Computed values

According to DFT-HSE06, Hf3Zr13W2P18 (space group P1) (middle pair) (remark: doubtful: it includes the strain energy of another functional's geometry) has an interaction energy of the pair (negative for attraction) of -0.525 eV.
According to r2SCAN+SOC, Y6Pd3In22Sn2 (space group P2) (middle pair) (remark: doubtful: it includes the strain energy of another functional's geometry) has an interaction energy of the pair (negative for attraction) of 0.267 eV.
According to r2SCAN+SOC, Ta9Re2Si16 (space group #1) (dopants on nearby sites) (remark: doubtful: it includes the strain energy of another functional's geometry) has an interaction energy of the pair (negative for attraction) of -1.278 eV.
At the DFT-PBEsol level, YHf5In8 (space group #8) (middle dopant–dopant configuration) (remark: doubtful: the result may have an error that comes from the set-up or the analysis) shows an interaction energy of the pair (negative for attraction) of -0.184 eV.
At the MACE-MPA-0 (machine-learned potential) level, Mn6Cu5AuGa6 (space group P-62m) (middle pair) shows an interaction energy of the pair (negative for attraction) of 0.005 eV.
At the r2SCAN+rVV10 level, Cd4P7Te (space group #1) (far configuration) shows an interaction energy of the pair (negative for attraction) of -0.644 eV.
According to DFT-r2SCAN, WAu9Sn2 (space group P1) (close pair) (remark: doubtful: the reference from which the result counts may be unsound) has an interaction energy of the pair (negative for attraction) of -1.363 eV.
According to DFT-HSE06, Sc8GaB18 (space group #166) (far configuration) (remark: doubtful: it includes the strain energy of another functional's geometry) has an interaction energy of the pair (negative for attraction) of 0.153 eV.
At the rev-vdW-DF2 level, In7Al28As12S2Sb21 (space group #1) (far configuration) (remark: doubtful: it includes the strain energy of another functional's geometry) shows an interaction energy of the pair (negative for attraction) of 0.188 eV.
At the DFT-PBEsol level, InAg8Te6 (space group P1) (middle pair) (remark: doubtful: the cells may differ in a second way, such as a distortion that only some of them made, so their differences needn't come from the stated change) shows an interaction energy of the pair (negative for attraction) of -0.422 eV.
According to r2SCAN+SOC, Zr15C10N2O3 (space group #2) (far configuration) (remark: doubtful: it includes the strain energy of another functional's geometry) has an interaction energy of the pair (negative for attraction) of -0.050 eV.
At the DFT-PBEsol level, Mg6Cd15Sb2Te19 (space group Cm) (close pair) shows an interaction energy of the pair (negative for attraction) of -0.454 eV.
At the DFT-PBEsol level, W2Mo2Si6GeC9 (space group #160) (middle dopant–dopant configuration) (remark: doubtful: the reference from which the result counts may be unsound) shows an interaction energy of the pair (negative for attraction) of -2.425 eV.
According to DFT (LDA), Co2S25 (space group #1) (dopants on nearby sites) (remark: doubtful: it includes the strain energy of another functional's geometry) has an interaction energy of the pair (negative for attraction) of -1.386 eV.
According to DFT-r2SCAN, Sr3V2AsO7 (space group Cm) (middle pair) (remark: doubtful: the reference from which the result counts may be unsound) has an interaction energy of the pair (negative for attraction) of -0.721 eV.
At the mBEEF level, TaTi7N4 (space group #74) (middle dopant–dopant configuration) (remark: doubtful: it includes the strain energy of another functional's geometry) shows an interaction energy of the pair (negative for attraction) of 0.065 eV.
At the OFR2 level, Y2Pd6PS7 (space group I222) (middle pair) (remark: doubtful: it includes the strain energy of another functional's geometry) shows an interaction energy of the pair (negative for attraction) of 0.086 eV.
At the PET-MAD-S 1.6 (machine-learned potential) level, Be2Cd5GaSe8 (space group #1) (dopants on nearby sites) shows an interaction energy of the pair (negative for attraction) of 0.666 eV.
According to PET-OMat-S (machine-learned potential), Cd5HgSbSe5 (space group #146) (dopants on nearby sites) has an interaction energy of the pair (negative for attraction) of -0.450 eV.
At the DFT (LDA) level, Na9Li6Mg (space group #160) (middle dopant–dopant configuration) (remark: doubtful: the cells may differ in a second way, such as a distortion that only some of them made, so their differences needn't come from the stated change) shows an interaction energy of the pair (negative for attraction) of -0.295 eV.
At the DFT-PBEsol level, PdW15 (space group #166) (dopants on nearby sites) (remark: doubtful) shows an interaction energy of the pair (negative for attraction) of -0.607 eV.
At the GFN1-xTB (tight binding) level, In2B25P27 (space group #160) (far configuration) shows an interaction energy of the pair (negative for attraction) of -1.071 eV.
According to r2SCAN+rVV10, TaMo11Ir4 (space group #1) (far configuration) (remark: doubtful: it includes the strain energy of another functional's geometry) has an interaction energy of the pair (negative for attraction) of 0.019 eV.
According to r2SCAN+rVV10, Cd25Fe2S27 (space group #107) (middle dopant–dopant configuration) (remark: doubtful: it includes the strain energy of another functional's geometry) has an interaction energy of the pair (negative for attraction) of -0.137 eV.
At the r2SCAN+rVV10 level, Hf15Te10Br2 (space group #8) (far configuration) (remark: doubtful: it includes the strain energy of another functional's geometry) shows an interaction energy of the pair (negative for attraction) of -0.021 eV.
According to PET-OMAD-S (machine-learned potential), Mg5PbNb2Ir8 (space group #65) (middle dopant–dopant configuration) has an interaction energy of the pair (negative for attraction) of 0.186 eV.
At the PET-OMAD-S (machine-learned potential) level, Zr6V5BiC2 (space group R3m) (middle pair) (remark: doubtful: the cells may differ in a second way, such as a distortion that only some of them made, so their differences needn't come from the stated change) shows an interaction energy of the pair (negative for attraction) of -0.094 eV.
According to HISS, Na3Sr3La3O2F16 (space group #1) (middle dopant–dopant configuration) (remark: doubtful: it includes the strain energy of another functional's geometry) has an interaction energy of the pair (negative for attraction) of 0.004 eV.
According to DFT-r2SCAN, Ga6AlCN6 (space group #5) (dopants on nearby sites) (remark: doubtful) has an interaction energy of the pair (negative for attraction) of -0.979 eV.
At the PET-OMat-S (machine-learned potential) level, Li4Mn2Br7Cl (space group #44) (middle dopant–dopant configuration) shows an interaction energy of the pair (negative for attraction) of -0.016 eV.
According to r2SCAN+D3(BJ)-ATM+SOC, YSb7 (space group #6) (far configuration) (remark: doubtful: it includes the strain energy of another functional's geometry) has an interaction energy of the pair (negative for attraction) of -0.387 eV.
According to r2SCAN+D3(BJ), Ga10Al6PSe13S2 (space group #156) (far configuration) has an interaction energy of the pair (negative for attraction) of -0.141 eV.